DFT results

* Ta located at the Σ5 (001) twist grain boundary of bcc Mo, lowest-energy site, one solute atom per 0.99 nm²: r2SCAN solute-to-nearest-Mo distance for the Ta solute 2.71 Å, Bader charge of the Ta solute 0.73 e, Voronoi atomic volume of segregated Ta 17.8 Å³